Calculated properties

AgAuMg$_{2}$ (space group No. 119) / LAK / enthalpy of formation -0.28 eV atom⁻¹
P$_{6}$SiSn$_{2}$Zn$_{3}$ (space group No. 5) / r2SCAN+rVV10 / atomic volume 21.1 Å^3/atom
Ti2CuAl3 (space group R-3m), +1.5% biaxial strain in the (11-20) plane / r2SCAN / atomic volume 15.5 Å^3/atom
HfNi2As2 (space group P-3m1) / r2SCAN / atomic volume 15.8 Å^3/atom